Simulation summary

mTASK gives the (100) surface of Zr2AuAg (I4/mmm) (4.2 Å film) a work function of 2.80 eV.
PBEsol gives Cu2SiO3 (Cmc2_1, orthorhombic) (remark: doubtful: it relaxed to a cell whose proportions differ from the given one's by over 8%) a formation energy per atom of -1.48 eV per atom.
LDA predicts that a Cl_O center in AgNCO (Cmcm, orthorhombic) (8.33% Cl-doped) (remark: doubtful) has a total spin moment ms of the cell of 0.214 μ_B and a maximum site-projected spin moment of 0.039 μ_B.
r2SCAN+D3(BJ)-ATM predicts that a neutral Al_Au center in La2AuAl6Ge4 (R-3m, rhombohedral) (52-atom host supercell, chemical potentials taken from the elemental phases) (remark: doubtful) has a defect formation enthalpy ΔHf of 2.66 eV.
PBEsol gives TaRu3Al2 (P4/mmm) (remark: without LO-TO splitting) a highest-frequency Γ mode without LO–TO splitting of 377 cm-1.
HSE06+D3(BJ) gives HfTaSe2Te2 (P2/m) a mean density of states in a window of roughly ±0.2 eV centred on EF of 0.358 states/eV per atom.
HSE06 predicts that Hf6NiPd5Ga6 (P-6, hexagonal) (mid pair) has a mean density of states in a window of roughly ±0.4 eV centred on EF of 0.259 states/eV per atom.
r2SCAN+D3(BJ)-ATM gives a (1 0 1)-oriented surface of Y3AgZn2 (P4/mmm, tetragonal) (t_film = 6.7 Å) a mean density of states in a window of roughly ±0.2 eV centred on EF of 1.095 states/eV per atom.
SCAN gives a Zn_Ga center (next to 1 N) in Ga3AlNP3 (P3m1, trigonal) (1 of 12 replaced) (remark: doubtful: the moment doesn't fit the electron count, so bands are partly filled on this k-mesh) a total spin moment ms of the cell of 0.562 μ_B and a maximum site-projected spin moment of 0.074 μ_B.
HSE06 gives a neutral v_In center in ordered In0.25Ga0.25Al0.5P (P-4m2, tetragonal) (calculated in a cell of 32 atoms) a calculated electronic gap between occupied and empty levels of 0.000 eV.
HSE06+D3(BJ) predicts that a neutral v_Se center (site 2 of 4) in ordered Hf0.75Zr0.25S0.5Se1.5 (Cm, monoclinic) (36-atom host supercell, chemical potentials taken from the elemental phases) (remark: doubtful: it includes the strain energy of another functional's geometry) has a defect formation enthalpy ΔHf of 4.09 eV.
r2SCAN predicts that a Co_Li center in ilmenite-type LiNbO3 (R-3, rhombohedral) (25% Co-doped) has a total spin moment ms of the cell of 2 μ_B and a maximum site-projected spin moment of 2.051 μ_B.
SevenNet-0 (machine-learned potential) predicts that a (0 0 1)-oriented surface of RhGa4 (P-42_1c, tetragonal) (t_film = 9.7 Å) has a surface energy of 0.91 J/m².
PBEsol predicts that a neutral H_i center in Cu5AlP (P4/mmm, tetragonal) (calculated in a cell of 28 atoms) has a mean density of states in a window of roughly ±0.4 eV centred on EF of 0.271 states/eV per atom.
LDA gives TiIrRh2 (P4/mmm, tetragonal) (remark: doubtful: it includes the strain energy of another functional's geometry) a mixing enthalpy with respect to Pm-3m TiIr3 and Pm-3m TiRh3 of -0.892 meV/atom.
HSE06 predicts that a S_O center (6-fold site) in Sr6NbO8 (I4/mmm, tetragonal) (1 of 16 replaced) has a mean density of states in a window of roughly ±0.4 eV centred on EF of 0.246 states/eV per atom.